According to TASK on r²SCAN+rVV10 geometries, a wurtzite-phase AlN(0001) layer between two platinum (111) contacts held at the same potential (8 cation planes thick, fcc Pt strained to fit the film, abrupt single-domain model, with 1/3 N removed for each outermost cation at its top interface, polarized toward the top interface) (remark: the same calculation in HSE06 missed its lab check; an electrode reconstructed) has an electron injection barrier at the electrode from which the polarization points away of 4.31 eV, a Schottky barrier for electrons ΦBn (P toward the contact) of 1.96 eV, a p-type SBH (polarization away from the interface) of 1.63 eV and a p-type Schottky barrier with polarisation pointing towards the interface of 3.99 eV.
According to HSE06 band edges on the r²SCAN+rVV10 line-up, a ferroelectric Pca2_1 Hf₀.₅Zr₀.₅O₂(001) film sandwiched between Ti-terminated TiN(111) electrodes under short-circuit conditions (8 cation planes thick, ordered alloy, rock-salt TiN strained to fit the film, abrupt single-domain model, polarization counted from cubic fluorite, with Y in place of all the outermost cations and 1/2 O removed for each outermost cation at its top interface, polarized toward the top interface) (remark: this method missed its lab check) has an electron injection barrier at the electrode from which the polarization points away of 1.25 eV, a Schottky barrier for electrons ΦBn (P toward the contact) of 0.94 eV, a p-type SBH (polarization away from the interface) of 4.50 eV and a p-type Schottky barrier with polarisation pointing towards the interface of 4.81 eV.
At the RPBE on r²SCAN+rVV10 geometries level, a Pca2_1 Hf₀.₅Zr₀.₅O₂(111) ferroelectric capacitor with Rh(111) electrodes under short-circuit boundary conditions (6 cation planes thick, ordered alloy, fcc Rh strained to fit the film, abrupt single-domain model, polarization counted from cubic fluorite, with 1/2 O removed and 1/2 F added for each outermost cation at its top interface, polarized away from the top interface) (remark: the same calculation in HSE06 missed its lab check) shows an electron injection barrier at the electrode from which the polarization points away of 1.56 eV, a Schottky barrier for electrons ΦBn (P toward the contact) of 1.95 eV, a p-type SBH (polarization away from the interface) of 2.55 eV and a p-type Schottky barrier with polarisation pointing towards the interface of 2.16 eV.
At the LDA on r²SCAN+rVV10 geometries level, a ferroelectric Pca2_1 HfO₂(001) film sandwiched between Ti-terminated TiN(111) electrodes under short-circuit conditions (8 cation planes thick, rock-salt TiN strained to fit the film, abrupt single-domain model, polarization counted from cubic fluorite, with 1 O removed for each outermost cation at its top interface, polarized toward the top interface) (remark: the same calculation in HSE06 missed its lab check; electrons in the film probably pin an interface's barrier) shows an electron injection barrier at the electrode from which the polarization points away of 0.82 eV, a Schottky barrier for electrons ΦBn (P toward the contact) of 0.31 eV, a p-type SBH (polarization away from the interface) of 3.44 eV and a p-type Schottky barrier with polarisation pointing towards the interface of 3.95 eV.